Calculated properties

WPt (Amm2) by r²SCAN => mean Bader basin volume V_Bader of W 13.8 Å^3, mean Bader basin volume V_Bader of Pt 16.9 Å^3
C10H9N (P21/c) by r2SCAN+rVV10 => mean Bader basin volume V_Bader of C 10.3 Å^3, mean Bader basin volume V_Bader of H 6.4 Å^3, mean Bader basin volume V_Bader of N 16.8 Å^3
NdPdGe2 (Cmcm) by r²SCAN => mean Bader basin volume V_Bader of Nd 20.6 Å^3, mean Bader basin volume V_Bader of Pd 20.1 Å^3, mean Bader basin volume V_Bader of Ge 20.5 Å^3
CaAg2Te2 (P-3m1) by r2SCAN+rVV10 => mean Bader basin volume V_Bader of Ag 22.2 Å^3, mean Bader basin volume V_Bader of Ca 14.7 Å^3, mean Bader basin volume V_Bader of Te 38.1 Å^3
Fr2TeS2 (Cmc21) by r2SCAN+rVV10 => mean Bader basin volume V_Bader of Fr 42.0 Å^3, mean Bader basin volume V_Bader of Te 35.7 Å^3, mean Bader basin volume V_Bader of S 33.3 Å^3
La2GeS5 (Pbam) by r²SCAN => mean Bader basin volume V_Bader of La 19.9 Å^3, mean Bader basin volume V_Bader of Ge 12.4 Å^3, mean Bader basin volume V_Bader of S 24.5 Å^3
Sc2AlB6 (P6/mmm) by r²SCAN => mean Bader basin volume V_Bader of Sc 9.0 Å^3, mean Bader basin volume V_Bader of Al 4.9 Å^3, mean Bader basin volume V_Bader of B 10.4 Å^3
K3PdRh3O8 (R-3m) by r²SCAN => mean Bader basin volume V_Bader of K 17.0 Å^3, mean Bader basin volume V_Bader of Pd 11.8 Å^3, mean Bader basin volume V_Bader of Rh 12.6 Å^3, mean Bader basin volume V_Bader of O 12.0 Å^3
CaScGe (P4/nmm) by r²SCAN => mean Bader basin volume V_Bader of Ca 16.2 Å^3, mean Bader basin volume V_Bader of Sc 14.2 Å^3, mean Bader basin volume V_Bader of Ge 44.2 Å^3
Zn2TaN3 (Cmc21) by r²SCAN => mean Bader basin volume V_Bader of Zn 10.8 Å^3, mean Bader basin volume V_Bader of Ta 11.7 Å^3, mean Bader basin volume V_Bader of N 14.1 Å^3
Ag2AuNpCl8 (P-1) by r2SCAN+U => mean Bader basin volume V_Bader of Ag 22.2 Å^3, mean Bader basin volume V_Bader of Au 23.2 Å^3, mean Bader basin volume V_Bader of Np 18.4 Å^3, mean Bader basin volume V_Bader of Cl 30.2 Å^3
DyCo12B6 (R-3m) by r²SCAN => mean Bader basin volume V_Bader of Dy 15.4 Å^3, mean Bader basin volume V_Bader of Co 10.3 Å^3, mean Bader basin volume V_Bader of B 7.7 Å^3